DFT results

crystal; space group; case; theory; isotropic ¹⁷O hyperfine constant A_iso [MHz]; anisotropic ¹⁷O hyperfine coupling constant b (A∥ = a + 2b) [MHz]; e²qQ/h for ¹⁷O [MHz]; atomic spin population (Voronoi partitioning) [electrons]
monoclinic IGZO; P2/m, No. 10; lithium incorporated on the zinc sublattice, Ga and Zn ordered in rows, charge 0, spin 1/2, about C1 symmetry, nucleus: O with 2 Ga at 1.86 to 2.12 Å and 2 Zn at 2.03 to 2.04 Å, 2.64 Å from the atom with the most spin; DD-PBE0 on HSE06 geometries; -5.62; -9.67; -2.72; 0.051